DFT results

With PBE+D3(BJ), we obtain for an ultrathin sheet of WMo₂S₆ (space group Cm) (2-layer) (remark: doubtful) an electron affinity χ of 4.1 eV.
With LAK, we obtain for an ultrathin sheet of SnPtS₂Se₂ an electron affinity χ of 4.7 eV.
Calculations on a (010) slab of Ge₂Sc₂SeTe₄ (space group Cm) (11.5 Å slab) with rSCAN yield an electron affinity χ of 3.8 eV.
With HSE06@PBE, we obtain for a (11-20) slab of ordered Mg₀.₅Zn₀.₅O (space group R3m) (9.7 Å slab) an electron affinity χ of 3.4 eV.
Calculations on an ultrathin sheet of Tl₂O (space group R-3m) (2-layer) with PBEsol+D3(BJ) yield an electron affinity χ of 3.7 eV.
With DFT (PBE), we obtain for a (100) slab of ordered Sn₀.₂₅Ge₀.₇₅ (space group Pmn2₁) (H-capped slab of thickness 8.4 Å) an electron affinity χ of 3.6 eV.
With HSE06@PBE, we obtain for a (100) film of SrCdGeTe4 (about 13 Å thick (on the ordered crystal's own axes), with S for the outermost Te) an electron affinity χ of 4.4 eV.
Calculations on a (100) slab of monoclinic AlGaO₃ (space group C2/m) (10.4 Å slab) with revPBE yield an electron affinity χ of 4.2 eV.
Calculations on a (11-20) slab of wurtzite ZnS (space group P6₃mc) (9.5 Å slab) with DFT (PBE) yield an electron affinity χ of 3.5 eV. As measured, ZnS (phase not stated) has an electron affinity of 3.9 eV (300 K).
With PBE+D3(BJ), we obtain for an ultrathin sheet of Sb₂SeTe₂ (space group R3m) (layer count 1) (remark: doubtful) an electron affinity χ of 4.5 eV.
Calculations on a (010) slab of In₄O₃Te₃ (space group Cm) (8.3 Å slab) with r2SCAN meta-GGA yield an electron affinity χ of 4.5 eV.
Calculations on a (110) slab of Ba₂S₃ (space group I4₁md) (8.3 Å slab) with DFT (PBEsol) yield an electron affinity χ of 2.4 eV.